[DD-r2SCAN] β-silicon nitride, As on the N site (As_N), lowest-energy structure taken separately for each charge (remark: not checked against measurements): lowest principal value of the force dipole tensor at defect charge q = +2, Fermi level at the top of the valence band (positive when it dilates the crystal) = 1.7 eV, elastic dipole P_mid (intermediate eigenvalue, positive for outward expansion of the crystal), charge +2, E_F = VBM = 35.4 eV, maximum eigenvalue of the elastic dipole tensor P_ij for q = +2 and E_F = E_VBM (positive = expansive) = 35.4 eV